Simulation summary

| formula | space group | theory | result |
|---|---|---|---|
| GaTe2Y3 | Immm, No. 71 | HSE06 | D_calc 5.81 g/cm^3; formation energy with respect to competing phases 20 meV per atom |
| Ag2BaGeS4 | P3_121, No. 152 | strained cells' stresses (r2SCAN) | longitudinal elastic constant cl (input to AMSET) 72 GPa |